Q: What does DFT (r2SCAN) give for Fe2O3 in R-3c (remark: doubtful: the run may have ended in a false, metastable or unconverged electronic or spin state)?
A: The minimum optical phonon frequency ω_min at the Γ point (imaginary modes negative) is -591.4 cm-1.

Task: estimate the DFT (PBEsol) result for ZnPbF6 in R-3.
Answer: minimum optical phonon frequency ω_min at the Γ point (imaginary modes negative) 108.0 cm-1

Q: What does DFT (r2SCAN) give for TaV2SiC4 in P3m1?
A: The minimum optical phonon frequency ω_min at the Γ point (imaginary modes negative) is 79.81 cm-1.

Q: What does DFT (PBEsol) give for Zn2SSe in I-42d (ε_biax = +0.5% in the (110) plane)?
A: The minimum optical phonon frequency ω_min at the Γ point (imaginary modes negative) is 76.31 cm-1.

Task: estimate the PET-OMat-S (machine-learned potential) result for SnGe2SiS8 in P-4.
Answer: minimum optical phonon frequency ω_min at the Γ point (imaginary modes negative) 49.64 cm-1, lattice thermal conductivity at room temperature, averaged over x, y and z 3.475 W/(m K), κL perpendicular to c at room temperature 3.437 W/(m K), κph ∥ c at room temperature 3.553 W/(m K) and average lattice thermal conductivity of the isotopically pure crystal at room temperature 3.522 W/(m K)

Task: estimate the SevenNet-0 (machine-learned potential) result for KInO2 in P-3m1.
Answer: minimum optical phonon frequency ω_min at the Γ point (imaginary modes negative) 73.99 cm-1

Task: estimate the hybrid DFT (HSE06) result for PdCu4Sb in F-43m (at 4 GPa).
Answer: minimum optical phonon frequency ω_min at the Γ point (imaginary modes negative) 40.40 cm-1

Task: estimate the DFT (PBEsol) result for CuAu-ordered CuInS2 (ε_biax = +0.5% in the (001) plane).
Answer: minimum optical phonon frequency ω_min at the Γ point (imaginary modes negative) 65.43 cm-1

Q: What does PET-OMat-S (machine-learned potential) give for CaRhPtO6 in P312?
A: The minimum optical phonon frequency ω_min at the Γ point (imaginary modes negative) is 162.8 cm-1.

Q: What does EAM (force field) give for MoPd3 in Pmm2?
A: The minimum optical phonon frequency ω_min at the Γ point (imaginary modes negative) is 55.14 cm-1.

Task: estimate the DFT (PBEsol) result for La6AsP3Se2 in C2 (ε_biax = +0.8% in the (100) plane).
Answer: minimum optical phonon frequency ω_min at the Γ point (imaginary modes negative) 89.22 cm-1

Task: estimate the hybrid DFT (HSE06) result for TaCu in Cmcm.
Answer: minimum optical phonon frequency ω_min at the Γ point (imaginary modes negative) 85.31 cm-1

Q: What does DFT (r2SCAN) give for BeCdGeS3O in P1 (ε_biax = +1% in the (010) plane)?
A: The minimum optical phonon frequency ω_min at the Γ point (imaginary modes negative) is 82.97 cm-1, the mean clamped-ion dielectric constant is 5.152 and the long-wavelength refractive index n∞ averaged over polarisation directions is 2.270.

Task: estimate the PET-OMat-S (machine-learned potential) result for LaLuZrGa2 in I-4m2 (at 4 GPa).
Answer: minimum optical phonon frequency ω_min at the Γ point (imaginary modes negative) 65.78 cm-1

Q: What does DFT (PBEsol) give for BeCd3S4 in P-43m?
A: The minimum optical phonon frequency ω_min at the Γ point (imaginary modes negative) is 55.32 cm-1, the mean clamped-ion dielectric constant is 6.141, the long-wavelength refractive index n∞ averaged over polarisation directions is 2.478 and the birefringence Δn (ne − no) is 0.000.

Task: estimate the DFT (PBEsol) result for Cd2Zn5O7 in R3m.
Answer: minimum optical phonon frequency ω_min at the Γ point (imaginary modes negative) 25.84 cm-1

Q: What does PET-OMAD-S+D3(BJ) (machine-learned potential) give for NS2O in P-1 (at 4 GPa)?
A: The minimum optical phonon frequency ω_min at the Γ point (imaginary modes negative) is 52.24 cm-1.

Task: estimate the DFT (r2SCAN) result for LaGd2In3 in P4/mmm.
Answer: minimum optical phonon frequency ω_min at the Γ point (imaginary modes negative) 55.31 cm-1

Q: What does PET-OMat-S (machine-learned potential) give for TiAlN2 in I41/amd?
A: The minimum optical phonon frequency ω_min at the Γ point (imaginary modes negative) is 227.8 cm-1.

Task: estimate the DFT (PBEsol) result for MgPb2Se3 in P-3m1.
Answer: minimum optical phonon frequency ω_min at the Γ point (imaginary modes negative) 50.86 cm-1, lattice thermal conductivity at room temperature, averaged over x, y and z 1.187 W/(m K), κL perpendicular to c at room temperature 1.089 W/(m K), κph ∥ c at room temperature 1.384 W/(m K) and average lattice thermal conductivity of the isotopically pure crystal at room temperature 1.190 W/(m K)

Q: What does DFT (r2SCAN) give for Ba2Sr2Ca4Si3Ge in I4mm?
A: The minimum optical phonon frequency ω_min at the Γ point (imaginary modes negative) is 41.31 cm-1.

Task: estimate the HISS result for YPdP in P63/mmc (ε_biax = +1% in the (0001) plane).
Answer: minimum optical phonon frequency ω_min at the Γ point (imaginary modes negative) 30.34 cm-1

Task: estimate the r²SCAN+D3(BJ)-ATM result for LuSbO4 in I41/a.
Answer: minimum optical phonon frequency ω_min at the Γ point (imaginary modes negative) 63.29 cm-1, mean clamped-ion dielectric constant 4.239, long-wavelength refractive index n∞ averaged over polarisation directions 2.059 and birefringence Δn (ne − no) -0.046

Q: What does DFT (r2SCAN) give for Au2ZnGeTe4 in I-42m?
A: The minimum optical phonon frequency ω_min at the Γ point (imaginary modes negative) is 20.73 cm-1.